DFT results

Q: What does DFT-r2SCAN give for Zn3CoN (No. 123) (under uniaxial strain of +2% in the [001] direction)?
A: The average transverse strain is -0.657 %.

Q: What does DFT-r2SCAN give for Al2BAs3 (No. 156) (under uniaxial strain of -1% in the [0001] direction)?
A: The average transverse strain is 0.223 %.

Task: estimate the DFT-r2SCAN result for Mg2Pb2SnS5 (No. 160) (under uniaxial strain of -1.2% in the [0001] direction).
Answer: average transverse strain 0.394 %

Task: estimate the DFT-r2SCAN result for Ga2AlN3 (P3m1) (+1.5% uniaxial strain along [0001]).
Answer: average transverse strain -0.238 %

Task: estimate the DFT-r2SCAN result for LaScIn2O6 (R-3) (+0.8% uniaxial strain along [11-20]).
Answer: average transverse strain -0.239 %

Q: What does DFT-r2SCAN give for Ba3SrNb2O9 (No. 164) (under uniaxial strain of +3% in the [11-20] direction)?
A: The average transverse strain is -1.030 %.

Task: estimate the DFT-HSE06 result for Mg5ZnTe6 (No. 162) (under uniaxial strain of -1% in the [0001] direction).
Answer: average transverse strain 0.241 %

Q: What does DFT-r2SCAN give for Cu2ZrP2 (No. 164) (under uniaxial strain of +4.5% in the [0001] direction)?
A: The average transverse strain is -1.048 %.

Task: estimate the r2SCAN+D3(BJ) result for rhombohedral As2Te3 (under uniaxial strain of -4.5% in the [0001] direction).
Answer: average transverse strain 1.012 %

Task: estimate the DFT-r2SCAN result for ZnIn2TiO6 (No. 146) (under uniaxial strain of -1.5% in the [0001] direction).
Answer: average transverse strain 0.264 %

Task: estimate the r2SCAN+D3(BJ) result for 2H-TaS2 (under uniaxial strain of -1.5% in the [1-100] direction).
Answer: average transverse strain 0.329 %

Task: estimate the DFT-r2SCAN result for Ta5V (No. 123) (under uniaxial strain of -3% in the [110] direction).
Answer: average transverse strain 1.181 %

Q: What does DFT-r2SCAN give for Si3Ge2Sn (No. 119) (under uniaxial strain of -2.4% in the [001] direction)?
A: The average transverse strain is 0.697 %.

Q: What does DFT-r2SCAN give for LaIrZn (No. 187) (under uniaxial strain of +1.6% in the [1-100] direction)?
A: The average transverse strain is -0.781 %.

Q: What does DFT-r2SCAN give for Ba4Se3Te (I4/mmm) (-0.5% uniaxial strain along [110])?
A: The average transverse strain is 0.145 %.

Task: estimate the DFT-r2SCAN result for ScZn2SbO6 (R3) (+3.6% uniaxial strain along [0001]).
Answer: average transverse strain -0.875 %